First-principles data

Crystal; Space group; Case; Method; Calculated band gap [eV]; experiment
ruthenium nickel silicide (RuNiSi₄); C2/m; -; DFT-PBEsol; 0.00; -
Ge₃Sn(101̄0) surface; P3̄m1; 7.2 Å thick hydrogen-passivated film; hybrid DFT (HSE06); 1.31; -
Sm-Pd-Ga compound SmPd₂Ga₂; I4/mmm; (100) face, 4.1 Å thick film; DFT (LDA); 0.00; -
Ni-Al compound NiAl₄; I4/m; (001) face, 3.9 Å thick film; revPBE; 0.00; -
In₂AlGaAs₃Sb; Pm; -; DFT (r2SCAN); 0.00; -
rock-salt BaO(001) surface; Fm3̄m; 11.2 Å thick film; LAK; 2.29; bulk BaO (NaCl structure, Fm-3m): band gap = 3.98 eV (2 K, direct, at X)
hafnium oxide (HfO₂); P4₂/nmc; (100) face, 3.5 Å thick film; DFT (LDA); 3.84; bulk HfO2 (monoclinic, P21/c): band gap = 5.7 eV
LaPtSb; F-43m; -; DFT-PBEsol; 0.26; -